DFT results

gas-phase reaction PCl3 + H2O → PCl2(OH) + HCl / transition-state theory on ωB97M(2)//PBE0-D3(BJ) (remark: not checked against measurements; the barrier from the reactants' complex may be much higher) / log10 of the rate per molecule in s⁻¹ under 100 Pa of the co-reactant (200 °C): -17.6 / log10 of the rate per molecule in s⁻¹ under 100 Pa of the co-reactant (300 °C): -14.0 / log10 of the rate per molecule in s⁻¹ under 100 Pa of the co-reactant (400 °C): -11.5
a-InGaZnO (In:Ga:Zn = 1:1:4), In atom (with a share of the trapped electrons; neighbours O at 2.10, 2.33 and 2.34 Å; nearest metal Zn at 3.21 Å; 2.38 Å from the defect) at interstitial H (charge -1; as a hydroxyl; nearest metals In at 2.4 Å, Zn at 2.5 Å, In at 2.6 Å, Zn at 2.6 Å and Ga at 3.5 Å) / LAK ΔSCF on r²SCAN geometries (remark: not checked against measurements; a learned potential made the glass; it may ionize in a larger cell; metals trap two of the electrons, and in HSE06 such forms are almost never as stable as charge +1; without the cell's charged background, about 0.2 eV higher per unit of positive charge) / core-level In 3d binding-energy shift (relative to its element's mean in the defect-free film): -0.74 eV
neutral N atom interacting with a neutral Hf atom in vacuum, lowest electronic state found, classical scattering, repulsive part of the potential, vs. center-of-mass energy / scalar-relativistic Hartree-Fock (remark: not checked against measurements) / momentum-transfer cross section (at 100 eV): 2.66 Å² / momentum-transfer cross section (at 300 eV): 1.65 Å² / momentum-transfer cross section (at 1000 eV): 0.842 Å² / momentum-transfer cross section (at 3000 eV): 0.402 Å²
Mo (Im-3m), freestanding (100) thin film (t = 0.63 nm), 4-atomic-layer slab, ordered Cl adsorption on the top side at a coverage of 10.1 × 10¹⁴ atoms/cm², conduction along [011] at 300 K / PBEsol on rescaled r²SCAN geometries (remark: not checked against measurements; the adsorbed atoms are so close that they probably repel and overlap; for the clean film: functionals differ widely on its moments) / ratio to the clean film's ballistic conductance (along the same crystal direction): 0.560
reaction Ru(CH2CHCHCH2)(CO)3(g) + 3 CH3OH(g) → Ru(s) + CH2CHCHCH2(g) + 6 HCHO(g) / r²SCAN+rVV10//rev-vdW-DF2 (remark: this method missed its lab check, putting depositions too far uphill) / electronic reaction energy: 5.64 eV / reaction free energy with each gas at 1 bar (200 °C): 3.02 eV / reaction free energy with each gas at 1 bar (300 °C): 2.58 eV / reaction free energy with each gas at 1 bar (400 °C): 2.14 eV
wurtzite AlN, Al-on-N antisite (Al_{N}), charge -1, spin 1/2, about Cs symmetry, nucleus: Al with 3 N at 1.91 to 1.92 Å and 1 Al at 2.27 Å, 2.27 Å from the atom with the most spin / r²SCAN on HSE06 geometries (remark: the isotropic part lacks core polarization) / isotropic ²⁷Al hyperfine coupling a: -25.5 MHz / axial ²⁷Al hyperfine coupling b (A∥ = a + 2b): -1.34 MHz
aqueous Si-O scission with F⁻ as the etching species (Si(OSiH3)F2-OSiH3 cluster for SiO2), 3 extra explicit H2O, [etchant] = 1 M, associative pathway / ωB97M-V/SMD//B3LYP-D4 (remark: this method missed its lab check) / electronic energy of the reactant complex relative to the separated reactants: -52.7 kJ/mol / electronic energy of the first transition state relative to the separated reactants (Si-F forms): -56.6 kJ/mol / electronic energy of the first intermediate relative to the separated reactants (adduct): -88.8 kJ/mol / electronic energy of the second transition state relative to the separated reactants (Si-O forms): -68.4 kJ/mol / electronic energy of the second intermediate relative to the separated reactants (adduct): -85.7 kJ/mol / electronic energy of the third transition state relative to the separated reactants (3 H transfers): -36.3 kJ/mol
self-trapped holes (a peroxide at charge +2) in amorphous In-Ga-Zn oxide (In:Ga:Zn = 2:3:1), mean over sites at the top of the valence band / HSE06 hybrid DFT (remark: a learned potential made the glass; not checked against measurements, and a related check on crystals missed) / transition level below conduction band (+2/0): 1.85 eV / transition level above valence band (+2/0): 0.84 eV
equilibrium in water between reactants [Au(H2O)2]⁺ + C6H5N3 and products [Au(C6H5N3)(H2O)]⁺ + H2O, ligand, in any protonation state: benzotriazole / r²SCAN-D4/SMD//B3LYP-D4 with 12 explicit outer waters (remark: the same calculation in ωB97M-V/SMD missed its lab check; the method's mean absolute error on like measurements is 1.9 log units) / log10 of the binding constant at 25 °C: 9.2
reaction cyclo[C(CCH2)CHCHCHCH]* → cyclo[C(C)CHCHCHCH]* + CH2* on Ni-terminated δ-Ni2Si(100) (axes b < a < c) / harmonic transition-state theory on r²SCAN+rVV10//rev-vdW-DF2 (remark: the same calculation in rev-vdW-DF2 missed its lab check on barriers) / log10 of the forward rate constant in s⁻¹ (200 °C): -0.1 / log10 of the forward rate constant in s⁻¹ (300 °C): 2.1 / log10 of the forward rate constant in s⁻¹ (400 °C): 3.7 / log10 of the backward rate constant in s⁻¹ (300 °C, per site at unit coverages): 8.0 / log10 of the reaction probability per collision from the gas (300 °C): 0.0
amorphous InGaZnO4, O atom (bonded to 3 In; 2.67 Å from the defect) at an O vacancy holding one H (charge -1; as H on metal; the missing O was bonded to 3 In and 1 Ga; nearest metals In at 2.1 Å, In at 2.3 Å, Ga at 2.4 Å, In at 2.6 Å and Ga at 3.7 Å) / r2SCAN meta-GGA (remark: not checked against measurements; a learned potential made the glass; metals trap two of the electrons, and in HSE06 such forms are almost never as stable as charge +1; without the cell's charged background, about 0.2 eV higher per unit of positive charge; with the core hole its sign may differ) / initial-state O 1s binding-energy shift (relative to its element's mean in the defect-free film): -0.38 eV / initial-state O 1s binding-energy shift (relative to the same atom without the defect): -0.09 eV
bare TiN(100), reaction HfCp2Me2 → C12H15Hf* + H* (by C-H scission, with the H going to the surface's N; HfCp2Me2 = bis(cyclopentadienyl)dimethylhafnium), 1.16 nm² cell / r²SCAN+rVV10 (remark: this method missed its lab check on barriers) / activation barrier (from the adsorbed state): 0.97 eV / transition-state energy (relative to the separated reactants): -0.03 eV
clean Cu(111) surface, reaction C2H5O* + H2 → EtOH + H* at a full inhibitor layer of ethanol (bound by EtOH → C2H5O* + ½ H2; 4.7 per nm²), 1.48 nm² supercell, gas pressure 10 Pa / transition-state theory on optB88-vdW//r²SCAN+rVV10 (remark: r2SCAN+rVV10 missed its lab check on layers' densities and losses) / log10 of the net rate per site in s⁻¹, ignoring competing reactions (150 °C): -3.5 / log10 of the net rate per site in s⁻¹, ignoring competing reactions (250 °C): -2.3 / log10 of the net rate per site in s⁻¹, ignoring competing reactions (350 °C): -1.5 / log10 of the net rate per site in s⁻¹, ignoring competing reactions (450 °C): -0.9
interstitial H near the interface of Si3N4 on the polar faces of GaN, in amorphous Si3N4, 1.8 Å from interface 2 with N-face GaN(000-1), bonded to 1 N in charge state +1 and to 1 Si in charge state -1 / HSE06 hybrid DFT (remark: one site in one model; one charge is only metastable; its depth differs with its charge; this method missed its lab check; includes rebonding) / mass-weighted displacement ΔQ between the charge states (+1/-1): 11.8 amu^½ Å
a (001) superlattice of rutile TiO2 and SnO2, 7 and 1 cation planes in turn, stress-free, space group Pmna, the ideal rutile cell's axes a ≤ b, single domain at 0 K and fixed strain / DFT (PBEsol) (remark: the same calculation in r2SCAN+rVV10 missed its lab check; undoped rutile TiO2 comes out much too soft) / lowest principal static permittivity: 158 / middle principal static permittivity: 243 / highest principal static permittivity: 264
180°-twisted ZrSe2 bilayer with AbC AcB stacking, notation starts at the bottom, capitals mark anions, charge added by symmetric dual gating, carriers thermalized at 300 K, structure kept fixed / rev-vdW-DF2 with spin-orbit coupling (remark: not checked against measurements) / share of the carriers on layer 1 from the bottom with 0.3×10¹³ electrons per cm²: 0.10 / share of the carriers on layer 2 from the bottom with 0.3×10¹³ electrons per cm²: 0.90 / share of the carriers on layer 1 from the bottom with 1×10¹³ electrons per cm²: 0.22 / share of the carriers on layer 2 from the bottom with 1×10¹³ electrons per cm²: 0.78 / share of the carriers on layer 1 from the bottom with 3×10¹³ electrons per cm²: 0.37 / share of the carriers on layer 2 from the bottom with 3×10¹³ electrons per cm²: 0.63
silicon (100) surface, 2×1 dimer reconstruction, with one hydrogen atom on each dimer atom, reaction Si-H* + HfCl4 → Si-Cl* + HfHCl3, in-plane cell area 1.18 nm² / r²SCAN+rVV10 (remark: this method missed its lab check on barriers) / activation barrier (from the adsorbed state): 1.17 eV / transition-state energy (relative to the separated reactants): 0.71 eV
binding of SO4²⁻ to [Zn(H2O)6]²⁺ yielding [Zn(SO4)(H2O)5] + H2O in aqueous solution, ligand, in any protonation state: sulfate / ωB97M-V/SMD//B3LYP-D4 with no outer waters (remark: this method missed its lab check; the method's mean absolute error on like measurements is 8.1 log units) / log10 of the binding constant at 25 °C: 9.4 / standard Gibbs energy of reaction at 25 °C: -53.7 kJ/mol
splitting of chemisorbed SiBr2Cl2 into adsorbed SiBr2Cl and a chlorine adatom on Si-terminated WSi2(112) with the tetragonal structure / r²SCAN+rVV10//rev-vdW-DF2 (remark: not checked against measurements) / reaction energy (each species adsorbed separately): -1.71 eV
anatase TiO2 with 1 Pb for Ti and 1 O vacancy in 8 formula units, lowest arrangement found, stress-free, space group Cm, the ideal anatase cell's axes a ≤ b / DFT-LDA (remark: not checked against measurements; the anatase cell is partly reconstructed) / lattice constant a: 3.591 Å / lattice constant b: 3.784 Å / lattice constant c: 10.500 Å / volume per formula unit: 35.26 Å³ / largest deviation of a cell angle from 90°: 8.6 degrees
amorphous Si3N4 with 4.3 NH2 and 4.3 NH per nm², reaction [C5H7O2]* + Ru(chd)(CO)3 → [C5H7O2]Ru(chd)(CO)2* + CO (Ru(chd)(CO)3 = tricarbonyl(1,3-cyclohexadiene)ruthenium) at a full inhibitor layer of acetylacetone (enol) (bound by Hacac + NH2* → C5H7O2* + NH3; 3.4 per nm²), 1.16 nm² cell, gas at 10 Pa / transition-state theory on ωB97M-V//r²SCAN+rVV10 (remark: not checked against measurements; its edge-sharing tetrahedra may be unusually reactive; no saddle was found; one patch of a glass that a learned potential made; the products lie above the transition state; the slab has a lower form; with estimated vibrations) / log10 of the net rate per site in s⁻¹, ignoring competing reactions (150 °C): -7.1 / log10 of the net rate per site in s⁻¹, ignoring competing reactions (250 °C): -5.8 / log10 of the net rate per site in s⁻¹, ignoring competing reactions (350 °C): -4.9
splitting of adsorbed cyclo[CH(SiH3)CHCHCHCH] into adsorbed Cp and adsorbed SiH3 on the Si-terminated (111) facet of NiSi2 / optB88-vdW//rev-vdW-DF2 (remark: the same calculation in rev-vdW-DF2 missed its lab check) / activation barrier from the adsorbed reactant: 1.39 eV / energy of the transition state relative to the gas-phase reactant: 0.02 eV
amorphous SiO2 with 4.1 OH per nm², methoxo(methyl)bis(methylcyclopentadienyl)hafnium adsorbed on a full inhibitor layer of bis(dimethylamino)dimethylsilane (bound by SiMe2(NMe2)2 + H* → SiC4H12N* + C2H7N; 2.1 per nm²), less one molecule per cell,, 1.45 nm² cell / transition-state theory on rev-vdW-DF2//r²SCAN+rVV10 (remark: not checked against measurements; one patch of a glass that a learned potential made; the reference layer relaxed to a lower form; the slab has a lower form; with estimated vibrations) / Arrhenius activation energy of molecular desorption (250 °C): 0.74 eV / log10 of the rate constant of molecular desorption in s⁻¹ (150 °C): 9.9 / log10 of the rate constant of molecular desorption in s⁻¹ (250 °C): 11.6 / log10 of the rate constant of molecular desorption in s⁻¹ (350 °C): 12.7
wurtzite GaN (P63mc), Ga-site Pd (Pd_{Ga}), M_tot = 3 μ_B at q = 0, M_tot = 2 μ_B at q = -1 / DD-r²SCAN (remark: such values missed their lab check) / relaxation energy (charge 0, from the geometry of charge -1): 0.48 eV / Huang Rhys factor (charge 0, from the geometry of charge -1): 9.5 / effective phonon energy (charge 0, along the 0/-1 configuration coordinate): 42 meV / relaxation energy (charge -1, from the geometry of charge 0): 0.49 eV / Huang Rhys factor (charge -1, from the geometry of charge 0): 10 / effective phonon energy (charge -1, along the 0/-1 configuration coordinate): 41 meV